Calculated properties

We ran LDA on VSnS4 in No. 156 (↑↓↑↓ spin stacking of (0001) planes) (remark: doubtful: it includes the strain energy of another functional's geometry) and found that its energy relative to the ferromagnetic start is 0.21 meV per V atom.
When HfWV2O8 in Cmmm (spins alternating (010) planes) is calculated with LDA (remark: doubtful: it includes the strain energy of another functional's geometry), the energy relative to the ferromagnetic start is 35.60 meV per V atom.
When W2V2Se3Te5 in No. 156 (NM calculation) is calculated with LAK (remark: doubtful: it includes the strain energy of another functional's geometry), the energy relative to the ferromagnetic start is 196.9 meV per V atom.
We ran LAK on V3Se4 in No. 12 (NM calculation) (remark: doubtful: it includes the strain energy of another functional's geometry) and found that its energy relative to the ferromagnetic start is 323.7 meV per V atom.
When VNbO4 in P21 (spins alternating (001) planes) is calculated with r2SCAN (remark: doubtful: it includes the strain energy of another functional's geometry), the energy relative to the ferromagnetic start is 45.11 meV per V atom.
When VTaSe4 in No. 187 (↑↓↑↓ spin stacking of (0001) planes) is calculated with vdW-DF-cx (remark: doubtful: it includes the strain energy of another functional's geometry), the energy relative to the ferromagnetic start is 3.86 meV per V atom.
When WVO4 in No. 65 (↑↓↑↓ spin stacking of (010) planes) is calculated with r2SCAN (remark: doubtful: it includes the strain energy of another functional's geometry), the energy relative to the ferromagnetic start is 62.78 meV per V atom.
When CsVBr3 in No. 194 (↑↓↑↓ spin stacking of (0001) planes) is calculated with PBE (remark: doubtful: it includes the strain energy of another functional's geometry), the energy relative to the ferromagnetic start is -111.2 meV per V atom.